DFT results

Compound & Case & Functional & Remark & Result \\
\hline
Zn(C$_2$H$_5$)$_2$F(a) → Zn(C$_2$H$_5$)F(a) + C$_2$H$_5$(a) on the iridium (111) surface & - & harmonic transition-state theory on r²SCAN+rVV10//rev-vdW-DF2 & the same calculation in rev-vdW-DF2 missed its lab check on barriers; no saddle, as the path falls straight to the products; a reactant or product has no intact minimum & log10 of the backward rate constant in site⁻¹ s⁻¹ at 300 °C and unit coverages -1.4 \\
conversion of Si$_3$H$_8$* + Cl* to SiH$_3$SiH$_2$SiH$_2$* + HCl* on the Si termination of C49-TiSi$_2$(021) (cell axes a < c < b) & - & harmonic transition-state theory on RPBE//rev-vdW-DF2 & - & log10 of the backward rate constant in site⁻¹ s⁻¹ at 300 °C and unit coverages 4.4 \\
bond scission of adsorbed Al(CH$_3$)I$_2$ that gives Al(CH$_3$)I* and I* on molybdenum (110) & - & harmonic transition-state theory on RPBE//rev-vdW-DF2 & an adsorbate has partly split; a pose with a barely broken bond is lower; the path may not begin at the reactant's pose & log10 of the backward rate constant in site⁻¹ s⁻¹ at 300 °C and unit coverages -13.5 \\
RhF$_6$* + Al* -> RhF$_5$* + AlF* on Rh (111) & - & harmonic transition-state theory on r²SCAN+rVV10//rev-vdW-DF2 & the same calculation in rev-vdW-DF2 missed its lab check on barriers; the energy of spin polarization is rev-vdW-DF2's; the barrier may be too low, as DFT didn't follow the whole path; the slab's lower magnetic state isn't used & log10 of the backward rate constant in site⁻¹ s⁻¹ at 300 °C and unit coverages -20.6 \\
the reaction SiI* → I* + Si* on Si-terminated IrSi(011) (axes b < a < c) & - & harmonic transition-state theory on optB88-vdW//rev-vdW-DF2 & the same calculation in rev-vdW-DF2 missed its lab check on barriers & log10 of the backward rate constant in site⁻¹ s⁻¹ at 300 °C and unit coverages 10.8 \\
elementary step *Al(acac)(CH$_3$)$_2$ → *Al(CH$_3$)$_2$ + *acac on CoAl(110) (Al/Co-terminated) & acac: acetylacetonate & harmonic transition-state theory on RPBE//rev-vdW-DF2 & the program warned about an electronic state; only an estimate, as no saddle converged & log10 of the backward rate constant in site⁻¹ s⁻¹ at 300 °C and unit coverages 7.1; log10 of the fraction of gas-phase collisions with the surface that lead to reaction at 300 °C -19.2 \\
reaction Al(CH$_3$)$_2$BrCl* + TiBr$_3$* → Ti(CH$_3$)Br$_3$* + Al(CH$_3$)BrCl* on the Al-terminated Al$_3$Ti(110) surface & - & harmonic transition-state theory on optB88-vdW//rev-vdW-DF2 & the same calculation in rev-vdW-DF2 missed its lab check on barriers; the saddle is only one stage's, and another may be higher; DFT didn't follow the whole path & log10 of the backward rate constant in site⁻¹ s⁻¹ at 300 °C and unit coverages 1.2 \\
loss of one H atom from adsorbed CH$_2$OH to the surface, forming CHOH* and H*, on Si-terminated WSi$_2$(112) in the tetragonal phase & - & harmonic transition-state theory on optB88-vdW//rev-vdW-DF2 & the same calculation in rev-vdW-DF2 missed its lab check on barriers; the surface itself rearranges & log10 of the backward rate constant in site⁻¹ s⁻¹ at 300 °C and unit coverages 1.0 \\
the reaction Al(CH3)3Cl* + RhCl2* → Al(CH3)2Cl* + Rh(CH3)Cl2* on Al/Rh-terminated RhAl(110) & - & harmonic transition-state theory on rev-vdW-DF2 & this method missed its lab check on barriers; the saddle is only one stage's, and another may be higher; DFT didn't follow the whole path & log10 of the backward rate constant in site⁻¹ s⁻¹ at 300 °C and unit coverages 4.3 \\
loss of one O atom from adsorbed MoO$_2$Br to the surface, forming MoOBr* and O*, on Si-terminated MoSi$_2$(112) in the tetragonal phase & - & harmonic transition-state theory on rev-vdW-DF2 & this method missed its lab check on barriers & log10 of the backward rate constant in site⁻¹ s⁻¹ at 300 °C and unit coverages 3.4 \\
surface reaction H$_2$(ad) → 2 H(ad) on Ru(10$\bar{1}$5) with coadsorbed cyclopentadienyl at 2.4 nm⁻² & 1.69 nm² cell & harmonic transition-state theory on RPBE//rev-vdW-DF2 & the search may have missed a lower arrangement of the layer & log10 of the backward rate constant in site⁻¹ s⁻¹ at 300 °C and unit coverages 8.4; log10 of the reactive sticking coefficient at 300 °C, neglecting site blocking by the layer -0.2 \\
elementary step Mo(C$_6$H$_6$)(NH$_3$)* → Mo(C$_6$H$_6$)(NH$_2$)* + H* on β-Mo$_2$N(001) (Mo/N termination) & - & harmonic transition-state theory on optB88-vdW//rev-vdW-DF2 & the same calculation in rev-vdW-DF2 missed its lab check on barriers & log10 of the backward rate constant in site⁻¹ s⁻¹ at 300 °C and unit coverages -0.6 \\
SiH$_3$N(C(CH$_3$)(NCH(CH$_3$)$_2$))(CH(CH$_3$)$_2$)* → SiH$_2$N(C(CH$_3$)(NCH(CH$_3$)$_2$))(CH(CH$_3$)$_2$)* + H* on the Ni/Si-terminated NiSi(111) surface & - & harmonic transition-state theory on RPBE//rev-vdW-DF2 & - & log10 of the backward rate constant in site⁻¹ s⁻¹ at 300 °C and unit coverages -3.8; log10 of the fraction of gas-phase collisions with the surface that lead to reaction at 300 °C -16.3 \\
reaction Zn(Me-amd)(C2H5)* → Zn(Me-amd)* + C2H5* on Cu(111) & Me-amd: N,N'-dimethylacetamidinate & harmonic transition-state theory on rev-vdW-DF2 & this method missed its lab check on barriers; only an estimate, as no saddle converged; a reactant or product has no intact minimum & log10 of the backward rate constant in site⁻¹ s⁻¹ at 300 °C and unit coverages 9.4 \\
formation of CH* and O* from HCO* on the Co/Si-terminated CoSi(100) slab at an initial coverage of 13.7 Si* per nm² & 1.17 nm² cell & harmonic transition-state theory on RPBE//rev-vdW-DF2 & the barrier may be far too high, as the path may not begin at the reactant's lowest pose & log10 of the backward rate constant in site⁻¹ s⁻¹ at 300 °C and unit coverages -9.2 \\
the reaction SiClI2* → SiI2* + Cl* on Co/Si-terminated CoSi2(110) & - & harmonic transition-state theory on r²SCAN+rVV10//rev-vdW-DF2 & the same calculation in rev-vdW-DF2 missed its lab check on barriers; an adsorbate has partly split & log10 of the backward rate constant in site⁻¹ s⁻¹ at 300 °C and unit coverages 8.4 \\
the reaction Al(CH3)3F* + TiF3* → Al(CH3)2F* + Ti(CH3)F3* on Al-terminated γ-TiAl(110) & - & harmonic transition-state theory on RPBE//rev-vdW-DF2 & - & log10 of the backward rate constant in site⁻¹ s⁻¹ at 300 °C and unit coverages 1.4 \\
surface reaction Nb(N(CH$_3$)$_2$)5(ads) → Nb(N(CH$_3$)$_2$)4(ads) + N(CH$_3$)$_2$(ads) on NbSi$_2$(10$\bar{1}$2) with Si termination & - & harmonic transition-state theory on RPBE//rev-vdW-DF2 & an earlier saddle may be higher & log10 of the backward rate constant in site⁻¹ s⁻¹ at 300 °C and unit coverages -5.3; log10 of the fraction of gas-phase collisions with the surface that lead to reaction at 300 °C -22.2 \\
W(C$_2$H$_5$)F$_5$(a) → WF$_5$(a) + C$_2$H$_5$(a) on the tungsten (110) surface & - & harmonic transition-state theory on r²SCAN+rVV10//rev-vdW-DF2 & the same calculation in rev-vdW-DF2 missed its lab check on barriers; only an estimate, as no saddle converged; a reactant or product has no intact minimum & log10 of the backward rate constant in site⁻¹ s⁻¹ at 300 °C and unit coverages -1.7 \\
reaction Al(C2H5)2(acac)* → Al(C2H5)(acac)* + C2H5* on Al/Ni-terminated NiAl(110) & acac: acetylacetonate & harmonic transition-state theory on RPBE//rev-vdW-DF2 & - & log10 of the backward rate constant in site⁻¹ s⁻¹ at 300 °C and unit coverages -9.1; log10 of the fraction of gas-phase collisions with the surface that lead to reaction at 300 °C -29.7 \\
reaction CuCl* + Al* → AlCl* + Cu* on Al-terminated θ-CuAl2(001) & - & harmonic transition-state theory on rev-vdW-DF2 & this method missed its lab check on barriers; the surface itself rearranges; the saddle is only one stage's, and another may be higher; DFT didn't follow the whole path & log10 of the backward rate constant in site⁻¹ s⁻¹ at 300 °C and unit coverages 10.4 \\
Pt(CH$_3$)$_3$* → Pt(CH$_3$)$_2$* + CH$_3$* reaction on silicon-terminated PtSi(011) (axes b < a < c) & - & harmonic transition-state theory on RPBE//rev-vdW-DF2 & a pose with a barely broken bond is lower; no saddle was found on the path & log10 of the backward rate constant in site⁻¹ s⁻¹ at 300 °C and unit coverages -2.4 \\
elementary step CH$_3$C(C)CH* → CH$_3$CCH* + C* on Al$_3$Sc(111) with mixed Al/Sc termination & - & harmonic transition-state theory on RPBE//rev-vdW-DF2 & an adsorbed atom has sunk below the surface & log10 of the backward rate constant in site⁻¹ s⁻¹ at 300 °C and unit coverages -0.7 \\
Ta(C$_2$H$_5$)F$_4$(a) + H(a) → TaF$_4$(a) + C$_2$H$_6$(a) on Al$_3$Ta(110) (Al-terminated) & - & harmonic transition-state theory on RPBE//rev-vdW-DF2 & - & log10 of the backward rate constant in site⁻¹ s⁻¹ at 300 °C and unit coverages 0.2 \\